Computed values

HSE06 predicts that boron at the oxygen position (BO) in bixbyite scandium oxide (remark: a charge may not be stable; the host's gap may be too narrow) has a trap level E_t − E_v (4+/3+) of 3.10 eV and a trap depth E_c − E_t (4+/3+) of 2.61 eV.

r²SCAN+rVV10 predicts that the Cr_Mo-V_S defect pair in a free-standing 2H-MoS2 monolayer (remark: such values missed their lab check) has a trap level E_t − E_v (+/0) of -0.07 eV, a trap depth E_c − E_t (+/0) of 1.83 eV, an ε(+1/0) vs. vacuum of -6.23 eV, a trap level E_t − E_v (0/−) of 1.05 eV, a trap depth E_c − E_t (0/−) of 0.72 eV and an ε(0/-1) vs. vacuum of -5.11 eV.

HSE06 predicts that niobium at the magnesium position (NbMg) in MgO (magnesium oxide) in Fm-3m, #225 (remark: less sure for a partly filled d or f shell; the host's gap may be too narrow) has a trap level E_t − E_v (3+/2+) of 2.64 eV, a trap depth E_c − E_t (3+/2+) of 3.90 eV, a trap level E_t − E_v (2+/+) of 3.62 eV, a trap depth E_c − E_t (2+/+) of 2.92 eV, a trap level E_t − E_v (+/0) of 4.64 eV and a trap depth E_c − E_t (+/0) of 1.90 eV.

r2SCAN predicts that boron at the gallium position (BGa) in wurtzite gallium nitride (lowest-energy configuration for each charge state) (remark: one charge would lose its carrier to a band; not checked against measurements) has a trap level E_t − E_v (+/0) of -0.42 eV, a dε(+1/0)/dP, referenced to the VBM of -42 meV/GPa and a pressure coefficient of E_C − ε(+1/0) of 77 meV/GPa.

DD-RSH-CAM gives the tantalum interstitial (Ta(i)) in hexagonal boron nitride (remark: a lower state may be missing; spin-orbit coupling matters here, and is left out; less sure for a partly filled d or f shell; this method missed its lab check) a trap level E_t − E_v (2+/+) of 2.78 eV, a trap depth E_c − E_t (2+/+) of 3.95 eV, a trap level E_t − E_v (+/0) of 3.78 eV, a trap depth E_c − E_t (+/0) of 2.95 eV, a trap level E_t − E_v (0/−) of 5.46 eV and a trap depth E_c − E_t (0/−) of 1.27 eV.

r²SCAN+rVV10 on r²SCAN geometries gives one extra Ba atom in organosilicate glass (SiCOH) with a 1:1 methyl:Si ratio (ground-state site in each structural model, averaged over models) (remark: not checked against measurements; the glass is a bond-switching model) a trap level E_t − E_v (2+/0) of 3.55 eV.

HSE06 predicts that interstitial oxygen paired with the hydrogen interstitial (O(i)–H(i)) in InGaZnO4 (IGZO) in P2/m, #10 (ordered cations, ground-state configuration in each charge state) (remark: not checked against measurements) has a trap level E_t − E_v (+/−) of 2.02 eV, a dε(+1/-1)/dP, referenced to the VBM of -8 meV/GPa and a pressure coefficient of E_C − ε(+1/-1) of 31 meV/GPa.

HISS predicts that the hydrogen interstitial paired with phosphorus at the silicon position (H(i)–P(Si)) in beta-silicon nitride (net spin moment: 0 μB for charge 0, 1 μB for charge -1) (remark: it has rearranged away from the named sites; one charge is never the lowest (negative U); this method missed its lab check) has a trap level E_t − E_v (0/−) of 5.06 eV and a trap depth E_c − E_t (0/−) of 1.57 eV.

DD-r²SCAN gives gallium at the phosphorus position (GaP) in zinc-blende indium phosphide in F-43m, #216 (net spin moment: 2 μB for charge +2, 3 μB for charge +1) (remark: one charge is never the lowest (negative U); the same atoms are lower as another defect; the spin is unsure) a trap level E_t − E_v (2+/+) of 0.00 eV and a trap depth E_c − E_t (2+/+) of 1.47 eV.

rev-vdW-DF2 gives substitutional Se on the Sn site in freestanding 1T-SnSe2 monolayer (remark: one charge is never the lowest in HSE06 (negative U); an unsure charge correction; such values missed their lab check) a trap level E_t − E_v (2+/+) of -0.12 eV, a trap depth E_c − E_t (2+/+) of 0.83 eV and an ε(+2/+1) vs. vacuum of -6.29 eV.

r2SCAN predicts that molybdenum at the silicon position (MoSi) in 4H-silicon carbide in P6_3mc, #186 (lowest-energy configuration for each charge state) (remark: not checked against measurements) has a trap level E_t − E_v (+/0) of 0.86 eV, a dε(+1/0)/dP, referenced to the VBM of 9 meV/GPa and a pressure coefficient of E_C − ε(+1/0) of -7 meV/GPa.

DD-r²SCAN predicts that arsenic at the oxygen position (AsO) in β-gallium oxide (4-coordinate O site, mean O–Ga bond length 2.01 Å, spin-only moments 0 μB (charge +5) and 1 μB (charge +4)) (remark: it has rearranged away from the named sites; the same atoms are lower as another defect; one charge is never the lowest (negative U); an unsure charge correction) has a trap level E_t − E_v (5+/4+) of 3.08 eV and a trap depth E_c − E_t (5+/4+) of 2.46 eV.